Crystal  Space group  System  Functional  Remark  Result
SrCuCo2F8(010) surface  Cmmm  7.2 Å film  HISS  -  net spin moment 0.58 μB/atom
ScInAl2N4  Pmm2  Cd substituting for Al (site 1 of 2), 1 in 8  DFT (PBEsol)  doubtful  total spin moment m_s of the cell 0.000 μ_B; maximum site-projected spin moment 0.000 μ_B
Au3AgBi2In2  Pmmm  -  HISS  -  calculated band-gap energy 0.00 eV
Ba4SrSn3O12  Im-3m  neutral Ba vacancy defect, 40-atom cell, from the pure elements  r2SCAN meta-GGA  doubtful: it includes the strain energy of another functional's geometry  formation energy E_f 9.82 eV
HfTa4Ti3Si4  Amm2  -  r2SCAN meta-GGA  -  V/N 16.0 Å3/atom
Na3AsS4  Pmn21  -  TPSS  -  median of the energy distribution of optical transitions 6.724 eV
Ir2Co  -  thin (110)-oriented layer, about 9 Å thick ({100} on the underlying cubic axes)  WC  -  net spin moment 0.34 μB/atom
Cu2SiTe3(010) surface  Cc  18.7 Å film  DFT-LDA  doubtful  electron work function 4.92 eV